First-principles data

[HSE06 on r2SCAN geometries] amorphous InGaZnO4 of low density (5.24 g/cm³), O atom (bonded to 2 In and 1 Ga; 2.53 Å from the defect) at interstitial H (charge -1; as a hydroxyl; nearest metals Ga at 2.4 Å, Zn at 2.5 Å, Ga at 3.1 Å, Ga at 3.6 Å and Zn at 3.6 Å) (remark: such values missed their lab check; a learned potential made the glass; it may ionize in a larger cell; metals trap two of the electrons, and in HSE06 such forms are almost never as stable as charge +1; includes a lasting rearrangement of the glass): quadrupole coupling C_Q of ¹⁷O = -5.38 MHz